First-principles data

Crystal	Symmetry	Method	ΔH_f [eV atom⁻¹]
YRh2Zn3	P6/mmm, hexagonal	r²SCAN+rVV10	-0.58